low cristobalite (SiO₂), (001) surface, 7.1 Å film by LDA → conduction band minimum below the vacuum level 4.09 eV [experiment: SiO2 (amorphous): electron affinity = 0.9 eV (298 K)]
In₅PAs₄ (I4̄), (100) surface, 9.6 Å film by PBEsol → conduction band minimum below the vacuum level 4.02 eV
NaI (Fm3̄m), (110) surface, 6.8 Å film by HSE06 → conduction band minimum below the vacuum level 2.17 eV [experiment: NaI (Fm-3m): electron affinity = 1.5 eV]
GaP, (110) surface, 3.8 Å film by r2SCAN → conduction band minimum below the vacuum level 3.70 eV [experiment: electron affinity = 3.45 eV (single crystal, (110) face, cleaved surface, approximate preliminary value, photoemission)]
Al3P2As (P3m1), (11-20) surface, 7.8 Å film by PBE+D3 → conduction band minimum below the vacuum level 4.18 eV
GeSiN₂O (P2₁), (100) surface, 19.3 Å film by revPBE → conduction band minimum below the vacuum level 3.61 eV
MoSeTe (C2/m), free-standing 2D crystal, 1 layer by LDA → conduction band minimum below the vacuum level 3.96 eV
In2Al3P3As2 (R3m), (11-20) surface, 4.0 Å film by PBEsol → conduction band minimum below the vacuum level 3.77 eV
InSbSeTe2 (R3m), sheet, 1 layer by PBE+D3(BJ) (remark: doubtful) → conduction band minimum below the vacuum level 4.26 eV
Al₃NAs₂ (I4̄m2), (100) surface, 3.8 Å film by revTPSS → conduction band minimum below the vacuum level 3.83 eV
double perovskite LiLa₂TaO₆, (010) surface, 11.5 Å film by vdW-DF-cx → conduction band minimum below the vacuum level 2.03 eV
TiVO4 (Cmmm), (010) surface, 6.4 Å film by r2SCAN → conduction band minimum below the vacuum level 5.02 eV
cubic Na₂S, (111) surface, 7.5 Å film by PBE → conduction band minimum below the vacuum level 1.61 eV
Sb₂AsS₂ (C2/m), (110) surface, 11.0 Å film by PBEsol → conduction band minimum below the vacuum level 4.79 eV
Mg₂SnBr₆ (C2/m), free-standing 2D crystal, 1 layer by HSE06@PBE → conduction band minimum below the vacuum level 3.15 eV
KTlBr₂ (P3̄m1), (112̄0) surface, 6.8 Å film by PBEsol → conduction band minimum below the vacuum level 2.53 eV
rutile TiO2 (P42/mnm), (110) surface, 6.5 Å film by PBE → conduction band minimum below the vacuum level 5.02 eV [experiment: TiO2 (rutile, P42/mnm): electron affinity = 4 eV (single crystal, derived from Au barrier height, assuming effective mass 9 m0, Au Schottky barrier)]
GaS (R3̄m), free-standing 2D crystal, 2 layers by LDA → conduction band minimum below the vacuum level 4.02 eV
Ge2SSe (Pmc21), sheet, 2 layers by PBEsol (remark: doubtful) → conduction band minimum below the vacuum level 3.53 eV
LiH (Fm3̄m), (110) surface, 18.3 Å film by HSE06 → conduction band minimum below the vacuum level 1.07 eV
HfNI (R-3m), sheet, 2 layers by LDA → conduction band minimum below the vacuum level 4.34 eV
Li₃N (P6/mmm), (101̄0) surface, 9.4 Å film by r2SCAN → conduction band minimum below the vacuum level 1.69 eV
K2RhF6, (10-10) film, about 10 Å thick by r2SCAN → conduction band minimum below the vacuum level 5.33 eV
In₃GaTe₂Se₂ (Cm), free-standing 2D crystal, 1 layer by LDA (remark: doubtful) → conduction band minimum below the vacuum level 4.38 eV